DFT results

Q: What does LDA give for OsSi2 (space group Fm-3m)?
A: The electronic DOS in a window of about ±0.2 eV centered on the Fermi energy is 0.650 states/eV per atom and the mean Fermi speed is 6.241 10⁵ m/s.

Task: estimate the r2SCAN result for L12 Pt₃In (+0.75% uniaxial strain along [111]).
Answer: electronic DOS in a window of about ±0.2 eV centered on the Fermi energy 0.733 states/eV per atom, mean Fermi speed 4.132 10⁵ m/s, total energy per atom referenced to zero strain 0.650 meV per atom and uniaxial tensile stress (negative in compression) 1.697 GPa

Task: estimate the PBEsol result for CuAl (space group P2/m).
Answer: electronic DOS in a window of about ±0.2 eV centered on the Fermi energy 0.325 states/eV per atom, ħω_p (directional average) 6.979 eV and ρ_0λ averaged over transport directions 9.729 10⁻¹⁶ Ω m²

Q: What does HSE06 give for Pt2Cd3 (space group P-3m1)?
A: The electronic DOS in a window of about ±0.2 eV centered on the Fermi energy is 0.305 states/eV per atom, the modulus of rigidity (Hill average) is 27.33 GPa, the E_VRH is 75.56 GPa, the elastic constant C11 is 141.2 GPa, the elastic constant C12 is 98.87 GPa and the elastic constant C13 is 68.61 GPa.

Q: What does r2SCAN+SOC give for CaAuLi (space group Imm2) (at 3 GPa)?
A: The electronic DOS in a window of about ±0.2 eV centered on the Fermi energy is 0.439 states/eV per atom.

Q: What does r2SCAN give for IrRu₇ (space group Fm3̄m) (on the lattice of IrPt7)?
A: The electronic DOS in a window of about ±0.2 eV centered on the Fermi energy is 1.130 states/eV per atom.

Task: estimate the r2SCAN result for Ti₂GaSn (space group I4̄m2).
Answer: electronic DOS in a window of about ±0.2 eV centered on the Fermi energy 0.602 states/eV per atom, mean Fermi speed 3.598 10⁵ m/s, ħω_p (directional average) 3.676 eV, free-carrier plasma energy in the ab plane 3.629 eV, intraband plasma energy for polarisation parallel to the c axis 3.768 eV and ρ_0λ averaged over transport directions 14.64 10⁻¹⁶ Ω m²

Task: estimate the GAM result for ScPtCoIn (space group F4̄3m).
Answer: electronic DOS in a window of about ±0.2 eV centered on the Fermi energy 0.380 states/eV per atom, mean Fermi speed 5.105 10⁵ m/s, spin polarisation in the vicinity of the Fermi level 30.81 %, modulus of rigidity (Hill average) 67.44 GPa, E_VRH 169.0 GPa and elastic constant C11 169.1 GPa

Q: What does LDA give for Zr₂AlIn (space group Pmmm)?
A: The electronic DOS in a window of about ±0.2 eV centered on the Fermi energy is 0.725 states/eV per atom and the mean Fermi speed is 4.063 10⁵ m/s.

Q: What does PBEsol give for Ca₂AgCd (space group Fm3̄m) (on the lattice of Ca2AgIn)?
A: The electronic DOS in a window of about ±0.2 eV centered on the Fermi energy is 0.803 states/eV per atom, the mean Fermi speed is 5.741 10⁵ m/s, the ħω_p (directional average) is 5.831 eV and the ρ_0λ averaged over transport directions is 10.69 10⁻¹⁶ Ω m².

Task: estimate the PBEsol result for NbRhPtCu (space group I4̄m2).
Answer: electronic DOS in a window of about ±0.2 eV centered on the Fermi energy 0.418 states/eV per atom, mean Fermi speed 5.667 10⁵ m/s, modulus of rigidity (Hill average) 100.3 GPa, E_VRH 265.5 GPa, elastic constant C11 323.1 GPa and elastic constant C12 213.6 GPa

In experiments on unstrained MnGaGe (Cu2Sb type, P4/nmm), the ordered moment is 1.66 μB (for Mn, M(I) site).
Task: estimate the GAM result for MnGaGe (space group P4/nmm) (+2.25% shear strain between [110] and [001]).
Answer: electronic DOS in a window of about ±0.2 eV centered on the Fermi energy 0.558 states/eV per atom, spin polarisation in the vicinity of the Fermi level -25.78 %, largest atomic spin magnetic moment 3.286 Bohr magnetons, total energy per atom referenced to zero strain 1.522 meV per atom and shear stress component 1.312 GPa

Task: estimate the MS1 result for IrGe (space group P6₃/mmc).
Answer: electronic DOS in a window of about ±0.2 eV centered on the Fermi energy 0.347 states/eV per atom and mean Fermi speed 8.669 10⁵ m/s

Q: What does r2SCAN give for MgScAu₂ (space group P4/mmm)?
A: The electronic DOS in a window of about ±0.2 eV centered on the Fermi energy is 0.448 states/eV per atom, the mean Fermi speed is 7.711 10⁵ m/s, the ħω_p (directional average) is 6.577 eV, the free-carrier plasma energy in the ab plane is 6.349 eV, the intraband plasma energy for polarisation parallel to the c axis is 7.012 eV and the ρ_0λ averaged over transport directions is 9.583 10⁻¹⁶ Ω m².

Q: What does LDA give for Y₂Ru₂GeSi (space group P4mm) (at 4 GPa)?
A: The electronic DOS in a window of about ±0.2 eV centered on the Fermi energy is 0.714 states/eV per atom.

Q: What does WC give for TiAu4 (space group I4/mmm)?
A: The electronic DOS in a window of about ±0.2 eV centered on the Fermi energy is 0.503 states/eV per atom.

Q: What does r2SCAN-L give for V₆SiAs (space group Pm3̄)?
A: The electronic DOS in a window of about ±0.2 eV centered on the Fermi energy is 1.199 states/eV per atom.

Task: estimate the HSE06 result for Zr₃AlC (space group Pm3̄m) (on the lattice of Ti3AlC).
Answer: electronic DOS in a window of about ±0.2 eV centered on the Fermi energy 0.249 states/eV per atom

Task: estimate the HSE06 result for Hf₂TaNbGe₂ (space group Immm) (+3% shear strain between [001] and [010]).
Answer: electronic DOS in a window of about ±0.2 eV centered on the Fermi energy 0.330 states/eV per atom, total energy per atom referenced to zero strain 4.500 meV per atom and shear stress component 2.637 GPa

Task: estimate the HSEsol result for BaMgAu₂In₂ (space group P3̄m1).
Answer: electronic DOS in a window of about ±0.2 eV centered on the Fermi energy 0.367 states/eV per atom, modulus of rigidity (Hill average) 18.75 GPa, E_VRH 50.82 GPa, elastic constant C11 103.4 GPa, elastic constant C12 77.12 GPa and elastic constant C13 27.29 GPa

Q: What does LDA give for Sc6SiGeC2 (space group Fm-3m) (-0.8% biaxial strain in the (001) plane)?
A: The electronic DOS in a window of about ±0.2 eV centered on the Fermi energy is 0.469 states/eV per atom.

Task: estimate the LDA result for Ni₂In₃ (space group P3̄m1) (-1.6% uniaxial strain along [11-20]).
Answer: electronic DOS in a window of about ±0.2 eV centered on the Fermi energy 0.323 states/eV per atom, total energy per atom referenced to zero strain 1.524 meV per atom and uniaxial tensile stress (negative in compression) -1.973 GPa

Task: estimate the r2SCAN result for CaMgAu₂Al (space group I4̄m2).
Answer: electronic DOS in a window of about ±0.2 eV centered on the Fermi energy 0.468 states/eV per atom, ħω_p (directional average) 5.974 eV, free-carrier plasma energy in the ab plane 6.258 eV, intraband plasma energy for polarisation parallel to the c axis 5.362 eV, ρ_0λ averaged over transport directions 11.32 10⁻¹⁶ Ω m² and ρ_0λ within the basal plane 9.959 10⁻¹⁶ Ω m²

Task: estimate the LDA result for Cr₃Si (trichromium silicide) (space group Pm3̄n) (-2% biaxial strain in the (111) plane).
Answer: electronic DOS in a window of about ±0.2 eV centered on the Fermi energy 0.655 states/eV per atom

Q: What does LDA give for Ti₂NbMoN₂ (space group Imm2)?
A: The electronic DOS in a window of about ±0.2 eV centered on the Fermi energy is 0.876 states/eV per atom.

Task: estimate the r2SCAN result for Ti₆In₂P (space group P6̄2m).
Answer: electronic DOS in a window of about ±0.2 eV centered on the Fermi energy 0.736 states/eV per atom

Task: estimate the TM result for ScFeGa₅ (space group P4/mmm).
Answer: electronic DOS in a window of about ±0.2 eV centered on the Fermi energy 0.430 states/eV per atom

Q: What does rSCAN give for TiCuAl₂ (space group P4/mmm)?
A: The electronic DOS in a window of about ±0.2 eV centered on the Fermi energy is 0.438 states/eV per atom and the mean Fermi speed is 4.851 10⁵ m/s.

Task: estimate the TM result for PdPtH6 (space group R-3) (+1.6% biaxial strain in the (10-10) plane).
Answer: electronic DOS in a window of about ±0.2 eV centered on the Fermi energy 0.147 states/eV per atom, total energy per atom referenced to zero strain 0.665 meV per atom and average in-plane stress (σ_xx + σ_yy)/2 (tensile > 0) 1.309 GPa

Task: estimate the r2SCAN+SOC result for Ba₂Zn₂SiAl (space group P6̄m2).
Answer: electronic DOS in a window of about ±0.2 eV centered on the Fermi energy 0.520 states/eV per atom

Task: estimate the r2SCAN+SOC result for KNaSn₂Bi₂ (space group P4mm).
Answer: electronic DOS in a window of about ±0.2 eV centered on the Fermi energy 0.428 states/eV per atom

Q: What does r2SCAN+D3(BJ) give for TaPt2S3Se3 (space group P3m1)?
A: The electronic DOS in a window of about ±0.2 eV centered on the Fermi energy is 0.242 states/eV per atom.